DFT-HSE06 run on GaAlP2 in P-4m2 finished: hole Fermi surface complexity factor (HSE06) = 2.1, hole mass m_h along the lowest-mass direction with the HSE06 hybrid functional = 0.58 m₀, HSE06 hole effective mass along the heaviest direction = 0.62 m₀, HSE06 minimum direct VB1–VB2 splitting near the VBM = 0.02 eV, assured p-type complexity factor at the HSE06 level = 2.1, assured HSE06 hole DOS effective mass = 0.96 m₀
DFT-HSE06 run on PbI2 in I41/amd finished: hole Fermi surface complexity factor (HSE06) = 5.8, hole mass m_h along the lowest-mass direction with the HSE06 hybrid functional = 0.24 m₀, HSE06 hole effective mass along the heaviest direction = 2.45 m₀, HSE06 minimum direct VB1–VB2 splitting near the VBM = 0.00 eV, assured p-type complexity factor at the HSE06 level = 5.8, assured HSE06 hole DOS effective mass = 1.11 m₀
DFT-HSE06 run on CdZn2BeTe4 in I-42m, tetragonal finished: hole Fermi surface complexity factor (HSE06) = 1.6, hole mass m_h along the lowest-mass direction with the HSE06 hybrid functional = 0.46 m₀, HSE06 hole effective mass along the heaviest direction = 0.46 m₀, HSE06 minimum direct VB1–VB2 splitting near the VBM = 0.02 eV, assured p-type complexity factor at the HSE06 level = 1.6, assured HSE06 hole DOS effective mass = 0.62 m₀
DFT-HSE06 run on Mg6ZnAlSbTe7 in Pmn21, orthorhombic finished: hole Fermi surface complexity factor (HSE06) = 1.3, hole mass m_h along the lowest-mass direction with the HSE06 hybrid functional = 0.17 m₀, HSE06 minimum direct VB1–VB2 splitting near the VBM = 0.11 eV, assured p-type complexity factor at the HSE06 level = 1.3, assured HSE06 hole DOS effective mass = 0.46 m₀